Relaxed structures from a DFT study of atomic Ir adsorbed on Al/Ir-terminated IrAl(110) precovered with 3.9 I per nm²

They can include metastable forms and reference structures, such as a clean host or a free molecule. Learned potentials proposed many of the starting structures, and made any amorphous part.

A slab (Al32I4Ir33), relaxed in rev-vdW-DF2 with the first 32 atoms held:
69
Lattice="10.4141 0 0 -3.4714 9.8185 0 0 0 22.5" pbc="T T F"
Ir 0.868 1.227 6
Al 3.471 1.227 6
Ir 6.075 1.227 6
Al 8.678 1.227 6
Al 0 3.682 6
Ir 2.603 3.682 6
Al 5.207 3.682 6
Ir 7.81 3.682 6
Ir -0.868 6.136 6
Al 1.736 6.136 6
Ir 4.339 6.136 6
Al 6.943 6.136 6
Al -1.736 8.591 6
Ir 0.868 8.591 6
Al 3.471 8.591 6
Ir 6.075 8.591 6
Al 0 0 8.126
Ir 2.603 0 8.126
Al 5.207 0 8.126
Ir 7.81 0 8.126
Ir -0.868 2.455 8.126
Al 1.736 2.455 8.126
Ir 4.339 2.455 8.126
Al 6.943 2.455 8.126
Al -1.736 4.909 8.126
Ir 0.868 4.909 8.126
Al 3.471 4.909 8.126
Ir 6.075 4.909 8.126
Ir -2.603 7.364 8.126
Al 0 7.364 8.126
Ir 2.603 7.364 8.126
Al 5.207 7.364 8.126
Ir 0.869 1.227 10.195
Ir 2.609 3.667 10.224
Ir 7.805 3.687 10.213
Ir -0.868 6.137 10.22
Al 1.728 6.124 10.244
Ir 4.339 6.136 10.194
Al 6.95 6.148 10.243
Ir 0.874 8.585 10.214
Ir 6.071 8.606 10.224
Al 3.47 1.219 10.281
Ir 6.076 1.227 10.25
Al 8.681 1.235 10.282
Al 0.007 3.678 10.261
Al 5.21 3.671 10.291
Al -1.741 8.595 10.261
Al 3.47 8.601 10.291
Ir -0.833 2.477 12.271
Ir 0.928 4.92 12.324
Ir 6.081 5.001 12.287
Ir 2.601 7.27 12.287
Ir 7.754 7.35 12.324
Ir -0.899 9.795 12.271
Ir 7.845 0.003 12.36
Ir 4.309 2.449 12.359
Al -1.654 4.877 12.429
Al 3.535 4.875 12.4
Al -0.079 7.393 12.428
Al 5.147 7.396 12.399
Al 0.025 0.005 12.459
Al 1.714 2.448 12.46
Al 7.003 2.574 12.472
Al 1.68 9.698 12.469
Ir 6.075 1.226 14.199
I 7.196 5.959 14.689
I 1.483 6.322 14.687
I 4.016 2.513 15.115
I 4.661 9.755 15.116

A slab (Al32I4Ir33), relaxed in rev-vdW-DF2 with the first 32 atoms held:
69
Lattice="10.4141 0 0 -3.4714 9.8185 0 0 0 22.5" pbc="T T F"
Ir 0.868 1.227 6
Al 3.471 1.227 6
Ir 6.075 1.227 6
Al 8.678 1.227 6
Al 0 3.682 6
Ir 2.603 3.682 6
Al 5.207 3.682 6
Ir 7.81 3.682 6
Ir -0.868 6.136 6
Al 1.736 6.136 6
Ir 4.339 6.136 6
Al 6.943 6.136 6
Al -1.736 8.591 6
Ir 0.868 8.591 6
Al 3.471 8.591 6
Ir 6.075 8.591 6
Al 0 0 8.126
Ir 2.603 0 8.126
Al 5.207 0 8.126
Ir 7.81 0 8.126
Ir -0.868 2.455 8.126
Al 1.736 2.455 8.126
Ir 4.339 2.455 8.126
Al 6.943 2.455 8.126
Al -1.736 4.909 8.126
Ir 0.868 4.909 8.126
Al 3.471 4.909 8.126
Ir 6.075 4.909 8.126
Ir -2.603 7.364 8.126
Al 0 7.364 8.126
Ir 2.603 7.364 8.126
Al 5.207 7.364 8.126
Ir 0.861 1.224 10.191
Al 0.016 3.684 10.245
Ir 2.626 3.675 10.22
Ir 7.816 3.672 10.214
Ir -0.857 6.145 10.215
Ir 4.354 6.126 10.199
Al 6.949 6.147 10.243
Ir 0.875 8.585 10.204
Ir 6.067 8.598 10.233
Al 3.479 1.21 10.281
Ir 6.084 1.221 10.253
Al 8.675 1.217 10.298
Al 5.214 3.671 10.289
Al 1.739 6.126 10.258
Al -1.738 8.584 10.257
Al 3.465 8.584 10.29
Ir -0.755 2.452 12.295
Ir 0.912 4.831 12.324
Ir 6.15 4.936 12.285
Ir -2.577 7.303 12.325
Ir 2.586 7.28 12.27
Ir -0.898 9.754 12.265
Al 1.797 2.38 12.39
Ir 4.332 2.453 12.352
Al -1.698 4.905 12.362
Al 5.152 7.354 12.393
Ir 4.386 9.776 12.38
Al 7.036 2.526 12.477
Al 3.501 4.899 12.46
Al 0.009 7.322 12.508
Al 1.671 9.676 12.466
Al -3.441 9.796 12.462
Ir 6.055 1.205 14.196
I -0.267 3.842 14.685
I 6.686 6.299 14.676
I 4.017 2.533 15.109
I 4.501 9.581 15.138

A slab (Al32I4Ir33), relaxed in rev-vdW-DF2 with the first 32 atoms held:
69
Lattice="10.4141 0 0 -3.4714 9.8185 0 0 0 22.5" pbc="T T F"
Ir 0.868 1.227 6
Al 3.471 1.227 6
Ir 6.075 1.227 6
Al 8.678 1.227 6
Al 0 3.682 6
Ir 2.603 3.682 6
Al 5.207 3.682 6
Ir 7.81 3.682 6
Ir -0.868 6.136 6
Al 1.736 6.136 6
Ir 4.339 6.136 6
Al 6.943 6.136 6
Al -1.736 8.591 6
Ir 0.868 8.591 6
Al 3.471 8.591 6
Ir 6.075 8.591 6
Al 0 0 8.126
Ir 2.603 0 8.126
Al 5.207 0 8.126
Ir 7.81 0 8.126
Ir -0.868 2.455 8.126
Al 1.736 2.455 8.126
Ir 4.339 2.455 8.126
Al 6.943 2.455 8.126
Al -1.736 4.909 8.126
Ir 0.868 4.909 8.126
Al 3.471 4.909 8.126
Ir 6.075 4.909 8.126
Ir -2.603 7.364 8.126
Al 0 7.364 8.126
Ir 2.603 7.364 8.126
Al 5.207 7.364 8.126
Ir 0.868 1.227 10.23
Ir 6.075 1.227 10.207
Ir 2.592 3.68 10.215
Ir 7.82 3.678 10.219
Ir -0.868 6.136 10.219
Al 1.731 6.129 10.241
Ir 4.339 6.136 10.205
Al 6.947 6.144 10.241
Ir 0.859 8.594 10.219
Ir 6.086 8.592 10.215
Al 3.472 1.236 10.275
Al 8.678 1.218 10.275
Al 0.002 3.669 10.297
Al 5.196 3.679 10.283
Al -1.738 8.603 10.297
Al 3.483 8.593 10.283
Ir 4.291 2.48 12.3
Ir 0.923 4.934 12.319
Ir 6.075 5.012 12.294
Ir 2.604 7.26 12.294
Ir 7.755 7.338 12.318
Ir 4.388 9.792 12.3
Ir 2.613 0.077 12.361
Ir 9.537 2.377 12.361
Al 6.887 2.575 12.374
Al -1.646 4.849 12.397
Al -0.09 7.423 12.397
Al 1.791 9.696 12.374
Al 1.697 2.5 12.475
Al 3.532 4.862 12.458
Al 5.146 7.41 12.458
Al -3.432 9.773 12.475
Ir 6.075 1.225 14.185
I 7.323 5.851 14.676
I 1.354 6.422 14.676
I 3.605 0.681 14.92
I 8.544 1.778 14.92

A slab (Al32I4Ir33), relaxed in rev-vdW-DF2 with the first 32 atoms held:
69
Lattice="10.4141 0 0 -3.4714 9.8185 0 0 0 22.5" pbc="T T F"
Ir 0.868 1.227 6
Al 3.471 1.227 6
Ir 6.075 1.227 6
Al 8.678 1.227 6
Al 0 3.682 6
Ir 2.603 3.682 6
Al 5.207 3.682 6
Ir 7.81 3.682 6
Ir -0.868 6.136 6
Al 1.736 6.136 6
Ir 4.339 6.136 6
Al 6.943 6.136 6
Al -1.736 8.591 6
Ir 0.868 8.591 6
Al 3.471 8.591 6
Ir 6.075 8.591 6
Al 0 0 8.126
Ir 2.603 0 8.126
Al 5.207 0 8.126
Ir 7.81 0 8.126
Ir -0.868 2.455 8.126
Al 1.736 2.455 8.126
Ir 4.339 2.455 8.126
Al 6.943 2.455 8.126
Al -1.736 4.909 8.126
Ir 0.868 4.909 8.126
Al 3.471 4.909 8.126
Ir 6.075 4.909 8.126
Ir -2.603 7.364 8.126
Al 0 7.364 8.126
Ir 2.603 7.364 8.126
Al 5.207 7.364 8.126
Ir 0.89 1.214 10.209
Ir 6.099 1.216 10.224
Ir 2.596 3.682 10.21
Ir 7.797 3.686 10.215
Ir -0.872 6.14 10.222
Al 1.726 6.125 10.242
Ir 4.341 6.134 10.201
Al 6.944 6.143 10.245
Ir 0.848 8.592 10.216
Ir 6.074 8.605 10.226
Al 3.478 1.239 10.278
Al 8.69 1.239 10.279
Al 0.002 3.679 10.265
Al 5.206 3.671 10.295
Al -1.743 8.603 10.296
Al 3.482 8.597 10.287
Ir -0.847 2.481 12.269
Ir 4.321 2.465 12.303
Ir 0.926 4.93 12.326
Ir 6.085 4.999 12.31
Ir 2.62 7.253 12.28
Ir 7.748 7.343 12.319
Al 1.748 9.672 12.338
Ir 7.871 0.025 12.365
Ir 2.601 0.079 12.369
Al 3.536 4.849 12.443
Al -1.664 4.874 12.427
Al -0.105 7.423 12.406
Al 5.147 7.403 12.415
Al 0.041 0.01 12.451
Al 1.712 2.509 12.465
Al 6.959 2.574 12.525
Ir 5.928 1.121 14.167
I 7.182 5.995 14.712
I 1.35 6.454 14.654
I 3.434 0.857 14.95
I 8.151 0.111 15.137
